Simulation summary

We ran BEEF-vdW on the point defect Pb_Te^{0} (next to 3 Cd, 2 Pb and 1 Sn) in PbCdSnTe3 (P1, #1) (supercell of 36 atoms) and found that its computed gap between filled and empty levels is 0.000 eV.
When the point defect Cd_Al (13-fold site) in β-Mn3Al9Si (1 in every 18 substituted) is calculated with vdW-DF2 (remark: doubtful: the moment doesn't fit the electron count, so bands are partly filled on this k-mesh), the computed gap between filled and empty levels is 0.000 eV.
We ran rev-vdW-DF2 on a neutral Sn vacancy in TiMnRhSn (F-43m) (32-atom cell) (remark: doubtful: the moment doesn't fit the electron count, so bands are partly filled on this k-mesh) and found that its computed gap between filled and empty levels is 0.000 eV.
When the point defect Bi_Pb in C15 Au2Pb (with 12.5% bismuth) is calculated with TPSS, the computed gap between filled and empty levels is 0.000 eV.
When the point defect V_Hf^{0} in HfFe2Ge (Fm-3m, #225) (supercell of 32 atoms) is calculated with PBEsol (remark: doubtful: the moment doesn't fit the electron count, so bands are partly filled on this k-mesh), the computed gap between filled and empty levels is 0.000 eV.
We ran r2SCAN+D3(BJ) on the point defect Bi_S in stannite Ag2CdSnS4 (1 in every 16 substituted) and found that its computed gap between filled and empty levels is 0.000 eV.
We ran vdW-DF-cx on the point defect V_As^{0} (site 3 of 3) in ordered In0.625Ga0.375As0.375Sb0.625 (Cm, #8) (supercell of 32 atoms) and found that its computed gap between filled and empty levels is 0.000 eV.
We ran SOGGA on the point defect Bi_Se (next to 1 Sn and 2 Zr) in ZrSnS2Se2 (C2/m, #12) (1 in every 8 substituted) and found that its computed gap between filled and empty levels is 0.000 eV.
We ran optB86b-vdW on the point defect P_Ru^{0} in filled skutterudite ThRu4P12 (supercell of 34 atoms) and found that its computed gap between filled and empty levels is 0.000 eV.
We ran optB86b-vdW on TiSi2-type RuAl2 and found that its computed gap between filled and empty levels is 0.093 eV.
When the point defect Sn_Ge (next to 2 C and 2 Si) in Ge2Si7C (Imm2, #44) (with 10% tin) is calculated with r²SCAN, the computed gap between filled and empty levels is 0.079 eV.
We ran PBEsol on a neutral N vacancy (site 4 of 5) in In2Al3N5 (R3m) (40-atom cell) and found that its computed gap between filled and empty levels is 0.000 eV.
When the point defect Si_P in CdGeP2 chalcopyrite (1 in every 16 substituted) is calculated with CAM-B3LYP, the computed gap between filled and empty levels is 2.806 eV, the net spin moment of the cell is 1 μB and the largest spin moment on one atom is 0.213 μB.
When boron-site copper (6-fold site) in MgB₄ (Pnma) (substituted fraction x = 1/32) is calculated with HSE03 (remark: doubtful: the k-mesh, or the interpolation on it, may be too coarse), the computed gap between filled and empty levels is 0.000 eV.
When the point defect V_Co^{0} (site 3 of 4) in ordered CoGe0.5Si0.5 (R3, #146) (supercell of 32 atoms) is calculated with PBEsol, the computed gap between filled and empty levels is 0.000 eV.
We ran LDA on pyrite-type PdN2 (Pa-3, #205) (remark: doubtful: the k-points may have missed a band edge, or a crossing of bands) and found that its computed gap between filled and empty levels is 0.077 eV.
When the point defect Sb_Te (next to 3 In) in ordered In0.625Ga0.375Te0.25Se0.75 (P3m1, #156) (1 in every 6 substituted) is calculated with HSE06+D3(BJ), the computed gap between filled and empty levels is 0.000 eV.
We ran HSE06 on a neutral Ag-on-Li antisite in LiSr2AgO4 (P4/mmm) (32-atom cell) (remark: doubtful: the run may have ended in a false, metastable or unconverged electronic or spin state) and found that its computed gap between filled and empty levels is 0.000 eV, its net spin moment of the cell is 0.000 μB and its largest spin moment on one atom is 0.192 μB.
We ran WC on the point defect P_Mg^{0} in MgAgP (F-43m, #216) (supercell of 24 atoms) and found that its computed gap between filled and empty levels is 0.000 eV.
We ran evGW0@r2SCAN on YTiSi2O7 (C2, #5) and found that its computed gap between filled and empty levels is 4.045 eV.
When the point defect Cl_O (site 3 of 4) in AsNbO4 (Pc, #7) (1 in every 16 substituted) is calculated with LDA, the computed gap between filled and empty levels is 0.100 eV.
When the point defect Si_Ga (site 3 of 6) in Ga6P5Sb (P3m1, #156) (1 in every 18 substituted) is calculated with PBEsol+D3(BJ), the computed gap between filled and empty levels is 0.000 eV.
When the point defect Ge_As in a sheet of AsP (with 25% germanium) is calculated with HSEsol, the computed gap between filled and empty levels is 0.000 eV.
When the point defect Rb_Sr (6-fold site) in Sr2MoO5 (C2/m, #12) (1 in every 8 substituted) is calculated with DSH, the computed gap between filled and empty levels is 4.639 eV, the net spin moment of the cell is 1 μB and the largest spin moment on one atom is 0.768 μB.
When C substituting for N (7-fold site) in Li4Sr3Si2N6 (C2/m) (1 in 18) is calculated with HSE06, the computed gap between filled and empty levels is 1.512 eV, the net spin moment of the cell is 1 μB and the largest spin moment on one atom is 0.341 μB.
We ran r²SCAN on the point defect C_N (site 1 of 7) in Ga2Al5N7 (R3m, #160) (with 4.76% carbon) and found that its computed gap between filled and empty levels is 0.000 eV.
When Ge substituting for S in In2S3 (R-3c) (1 in 18) is calculated with HSE06 (remark: doubtful), the computed gap between filled and empty levels is 0.000 eV.
We ran TM on the point defect In_Al (next to 1 N) in Al6C3N2 (R-3m, #166) (with 16.7% indium) and found that its computed gap between filled and empty levels is 0.000 eV.
We ran HSE06 on the point defect Bi_Se (site 2 of 2) in RbSe (P31m, #157) (1 in every 18 substituted) and found that its computed gap between filled and empty levels is 0.881 eV, its net spin moment of the cell is 1 μB and its largest spin moment on one atom is 0.348 μB.
When the point defect Br_Se in ordered Cd0.5Hg0.5Se (I-42d, #122) (1 in every 16 substituted) is calculated with PBEsol, the computed gap between filled and empty levels is 0.000 eV.
We ran PBEsol on Al substituting for Hg (site 2 of 2) in HgZn3SeTe3 (R3m) (25% Al) and found that its computed gap between filled and empty levels is 0.000 eV.
When Cu substituting for S (site 1 of 3) in ZrS3 (P21/m) (1 in 24) is calculated with rVV10, the computed gap between filled and empty levels is 0.000 eV.